Calculated properties

Calculations on a complex of a Si-on-C antisite and vanadium incorporated on the Si sublattice in 4H-silicon carbide (4H polytype, charge -1, spin 1, on the quasi-cubic site of C and the quasi-cubic site of Si, about C3v symmetry, nucleus: Si with 4 C at 1.84 to 1.89 Å, 3.18 Å from the atom with the most spin, mean of 6 alike) with PBEsol on HSE06 geometries yield a net spin on the atom (in its Voronoi cell) of 0.010 electrons.

Calculations on the band of the O-H stretch of hydrogen-bonded OH bonded to Si (one mode per cell) at the reacting site after the step Ta-O-H* + HfCl4 → Ta-O-HfCl3* + HCl (earlier: TaCl5 binds at O-H and loses Cl as HCl, then H2O replaces the grafted group's Cl with OH, releasing HCl (four times)) on α-cristobalite SiO2(101) surface with 4.9 single silanol groups per nm² (1.6 nm² cell) with DFT-PBEsol (remark: not checked against measurements; the product may have lower forms) yield an infrared intensity (per cell, field normal to the surface) of 240 km/mol.

Calculations on an adsorbed Ag monomer on Au(111) stretched biaxially by 1.5% with RPBE (remark: not checked against measurements) yield a hopping diffusion barrier in the easiest direction of 0.079 eV.

Calculations on the reaction Al(EtCp)(CH3)* → Al(EtCp)* + CH3* on Al/Ru-terminated RuAl(110) with rev-vdW-DF2 (remark: this method puts whole depositions too far uphill; an adsorbate's ring lies on the surface, and has nearly left its metal) yield a reaction energy (each species adsorbed separately) of 0.24 eV.

With rev-vdW-DF2, we obtain for Co(acac)2 adsorbed on Si-terminated CoSi2(111) precovered with 5.4 Cl per nm² (1.49 nm² cell, acac: acetylacetonate) a shortest bond from adsorbate Co to surface Si of 2.31 Å, a shortest bond from adsorbate Co to surface Co of 2.61 Å, a shortest bond from adsorbate O to surface Si of 1.72 Å, a longest C-C bond length within the adsorbate of 1.51 Å, a longest Co-O bond length within the adsorbate of 2.11 Å and a longest C-O bond length within the adsorbate of 1.33 Å.

Calculations on atomic O adsorbed on Mo(110) precovered with 1.1 PhMe per nm² (1.75 nm² cell) with optB88-vdW//rev-vdW-DF2 (remark: the same calculation in rev-vdW-DF2 missed its lab check on clean surfaces) yield a formation energy (against H2O(g) and H2(g)) of -1.91 eV.

Calculations on gaseous TeCl(NEt2) (name: chloro(diethylamido)tellurium) with binary-encounter-Bethe (BEB) theory on Hartree-Fock orbitals with an ωB97M-V threshold (remark: this method missed its lab check) yield a peak total electron-impact ionization cross section of 20.5 Å².

Calculations on Si,Ce-codoped polar orthorhombic Hf0.5Zr0.5O2 (Pca2₁) with 3.12% Si and 3.12% Ce on the cation sites (stress-free, one quasi-random Hf15Zr15SiCeO64 cell) with DFT (LDA) (remark: not checked against measurements) yield a Hill bulk modulus of 224 GPa and a Hill shear modulus of 108 GPa.

With CCSD(T)//ωB97X-D3(BJ), we obtain for gaseous HfCl4(OH2) (name: aquatetrachlorohafnium) (remark: not checked against measurements) a vertical ionization energy of 11.35 eV, an adiabatic ionization energy of 10.29 eV, a vertical electron affinity of 0.26 eV, an adiabatic electron affinity of 0.91 eV and an anion vertical detachment energy of 1.92 eV.

Calculations on a 4-atom Nb cluster on monolayer WS2 (lowest form found, unreacted with the surface) with rev-vdW-DF2 (remark: the same calculation in r2SCAN+rVV10 missed its lab check) yield an energy per atom relative to the bulk metal of 2.66 eV and an energy to split into adsorbed clusters of 2 and 2 atoms of 3.57 eV.

With r²SCAN+rVV10, we obtain for one H2O molecule in amorphous Na2Si2O5 (at one cell's bottleneck, in a ring of 4 Na, 2 Si and 6 O atoms, centred 1.45 Å from the nearest atom of the undisturbed glass, closest contact H to O 1.53 Å, at the transition state) (remark: a learned potential made the glass; bonds of the glass change; for the intact gas, which may also react with the glass; a lower path may be missing) a harmonic wavenumber of the guest with the glass held still (7th highest mode) of 320 cm-1 and a harmonic wavenumber of the guest with the glass held still (8th highest mode) of 220 cm-1.

Calculations on a single W adatom at a square-microfacet (A-type) step on the Re(0001) surface with r²SCAN+rVV10 (remark: this method missed its lab check on barriers) yield a hopping barrier on the upper terrace of 0.501 eV, a hopping barrier along the step's foot of 0.846 eV, a barrier for descending the step by a hop, from its upper edge of 1.454 eV, a Ehrlich-Schwoebel barrier by a hop (descent saddle less terrace saddle) of 1.074 eV, a barrier for descending the step by exchange, from its upper edge of 0.697 eV and a Ehrlich-Schwoebel barrier by exchange (descent saddle less terrace saddle) of 0.316 eV.

Calculations on a Zn atom (bonded to 5 O at 1.89 to 2.35 Å) in amorphous 5:1:6 indium-gallium-zinc oxide (defect-free, quenched sample 7) with HSE06 on r²SCAN geometries (remark: such values missed their lab check; a learned potential made the glass) yield a quadrupole coupling C_Q of ⁶⁷Zn of -30.9 MHz.

Calculations on the dissociation of adsorbed cyclo[CH(SiI)CHCHCHCH] into adsorbed cyclo[CH(Si)CHCHCHCH] and adsorbed I on the Si-terminated (210) surface of HfSi (cell axes ordered b < c < a) with harmonic transition-state theory on rev-vdW-DF2 (remark: this method missed its lab check on barriers) yield a log10 of the forward rate constant in s⁻¹ (200 °C) of 9.9, a log10 of the forward rate constant in s⁻¹ (300 °C) of 10.4, a log10 of the forward rate constant in s⁻¹ (400 °C) of 10.7 and a log10 of the backward rate constant in s⁻¹ (300 °C, per site at unit coverages) of 12.3.

Calculations on an O atom (bonded to 3 Ga; 3.89 Å from the defect) at an O vacancy (charge +2; the missing O was bonded to 4 Ga; nearest metals Ga at 2.1 Å, Ga at 2.2 Å, Ga at 2.3 Å, Ga at 2.5 Å and Ga at 3.4 Å) in amorphous Ga2O3 with DFT-r2SCAN (remark: not checked against measurements; a learned potential made the glass; without the cell's charged background, about 0.2 eV higher per unit of positive charge; with the core hole its sign may differ) yield an initial-state O 1s binding-energy shift (relative to its element's mean in the defect-free film) of -0.05 eV and an initial-state O 1s binding-energy shift (relative to the same atom without the defect) of 0.13 eV.

With DFT-PBEsol, we obtain for antipolar orthorhombic (Pbca) HfO2 with Al on 6.25% of the cation sites and P on 6.25% of the cation sites (stress-free, one quasi-random Hf28Al2P2O64 cell) (remark: not checked against measurements) a shortest edge of the pseudocubic cell of 4.998 Å, a middle edge of the pseudocubic cell of 5.055 Å and a longest edge of the pseudocubic cell of 5.152 Å.